DFT results

Crystal; Space group; System; Theory; Remark; Result
C dangling bond (backed by three Si, a C adatom on the hollow site) near the interface of SiO2 on the polar faces of 4H-SiC (model 3); -; 0.4 Å into the amorphous SiO2 from interface 1, the Si face, (0001), of 4H-SiC against SiO2; HSE; "one site in one model; this method missed its lab check"; isotropic C-13 hyperfine coupling of the atom with the most spin at charge state 0 191.4 MHz
pristine surface of amorphous InGaZnO4; -; "surface Ga atom (bonded to 3 O, and to Cl of the adsorbate; 1.9 Å below the adsorbate-free surface's top heavy atom) beside reacted SiH2Cl2 (split into ClH2Si (on O and Zn) and Cl (on Ga)), coverage 0.86 per nm²"; PBEsol ΔSCF on r²SCAN+rVV10 geometries; "its lab check passed, but had no case like this; one small patch, and a learned potential made the glass; other products may be lower"; XPS chemical shift of Ga 2p3/2 from the substrate component 0.33 eV
reaction TiBr4(gas) + 8 SiH3Cl(gas) ⟶ TiSi2(solid) + 2 SiBr2(gas) + 4 SiCl2(gas) + 12 H2(gas); -; -; r²SCAN+rVV10//rev-vdW-DF2; this method missed its lab check, putting depositions too far uphill; "ΔE_rxn (electronic) 9.91 eV; thermodynamic driving force as ΔG of reaction at 200 °C, each gas at 1 bar 4.02 eV; thermodynamic driving force as ΔG of reaction at 300 °C, each gas at 1 bar 2.93 eV; thermodynamic driving force as ΔG of reaction at 400 °C, each gas at 1 bar 1.83 eV"
beta-gallia; C2/m; chlorine-carbon pair (Cl_O–C_O), charge -1, on the O site with 4 Ga at 1.87 to 2.07 Å and the O site with 3 Ga at 1.84 to 1.94 Å; r²SCAN; -; "average partial charge from Bader analysis of 2 gallium atoms 1.7 Å away from the defect center 1.76 e; average partial charge from Bader analysis of 2 oxygen atoms 2.5 Å away from the defect center -1.32 e; Bader atomic charge at a single Ga site (distance to defect centre: 2.6 Å) 1.77 e; average partial charge from Bader analysis of 2 oxygen atoms 2.8 Å away from the defect center -1.30 e; Bader atomic charge at a single Ga site (distance to defect centre: 3.3 Å) 1.66 e; Bader atomic charge at a single Ga site (distance to defect centre: 3.4 Å) 1.85 e"
monolayer WS2 on a polar monolayer of CuBiP2S6; -; 2×2 on 1×1 cells, the polar layer strained to fit, the polar layer's dipole towards WS2, which lies on its side with the Cu; rev-vdW-DF2; not checked against measurements; "binding energy between the layers 17.88 meV/Å²; interlayer separation measured between the facing planes of atoms 3.230 angstrom; step in the planar-averaged electrostatic potential, upper vacuum minus lower 0.220 V"
Si0.5Ge0.5(100) 2×1 with a single F bonded to each dimer atom; -; "etch step (*Si)GeF3 + HF(g) → *SiH + GeF4(g) (HF breaking the last Ge-Si back bond; once the site has reacted with 2 F2), at a site where one Ge atom starts bonded to F at 1.70, F at 1.74, F at 1.75, Si at 2.38 Å, 1.22 nm² cell"; ωB97M-V//r²SCAN+rVV10 with a CCSD(T) cluster correction; "r2SCAN+rVV10 missed its lab check on barriers; one random arrangement of the alloy"; "activation energy E_a, referenced to the adsorbed state 2.43 eV; transition-state energy relative to the separated reactants 2.13 eV; transition-state energy relative to the adsorbed products 2.66 eV; overall barrier height with desorption, max(E_j − E_i) for state j after state i 2.43 eV"
clean Si0.25Ge0.75(001)-2×1; -; band of the symmetric Si-H stretch of SiH2 bonded to two Si (one mode per cell) at the reacting site after the step Si2H6(g) → Si2H5* + H* (at the two atoms of one dimer (bare Si and bare Si)), 2.5 nm² cell; GGA-PBEsol; "not checked against measurements; the product may have lower forms"; infrared intensity I_⊥ (per cell, field perpendicular to the surface plane) 18 km/mol
pentamolybdenum trisilicide (Mo5Si3); I4/mcm; molybdenum-site vacancy, the 4b Mo site; r²SCAN + dilute-defect thermodynamics; not checked against measurements; effective defect formation energy in the stoichiometric compound at low temperature 1.14 eV
amorphous HfO2 with 6.7 OH/nm²; -; reaction O-H* + HfCp2Me2 → O-Hf(C5H5)2Me* + CH4 (HfCp2Me2 = bis(cyclopentadienyl)dimethylhafnium), 1.19 nm² cell; r²SCAN+rVV10; one patch of a glass that a learned potential made; interatomic distance across the newly formed Hf–O bond in the relaxed product 1.93 angstrom
polar o-HfO2 with 6.25% of the cations replaced by Ce; -; (001) film at +2% biaxial strain, one quasi-random Hf30Ce2O64 cell, uniform polarization reversal with the polar and spacer layers swapping roles; r²SCAN+rVV10; "this method missed its lab check; the path passes a structure below both polar states; real films switch at far lower fields"; "intrinsic coercive field for forward switching, from the steepest slope of the energy path 19.8 MV/cm; backward-switching intrinsic E_c, from the steepest gradient of the energy–polarization path 20.2 MV/cm"
one Mn atom on free-standing monolayer graphene with a single C vacancy at 6% biaxial stretching; -; -; r²SCAN+rVV10; "not checked against measurements; leaving the opening costs more"; penetration barrier through the sheet from the landing site 0.87 eV
alpha-quartz silicon(IV) oxide; P3221; hydrogen-fluorine pair (H_i–F_i), charge +1, spin 1/2, about C1 symmetry, nucleus: Si with 4 O at 1.59 to 1.69 Å, 1.69 Å from the atom with the most spin; HSE; HSE06, which gave the structure, may spread the hole too far; "spin-up minus spin-down electron count in the atom's Voronoi cell -0.008 electrons; s-orbital spin population in the atom's PAW sphere -0.003 electrons; spin-up minus spin-down p occupation in the atom's PAW sphere -0.009 electrons; N_d↑ − N_d↓ in the atom's PAW sphere -0.001 electrons"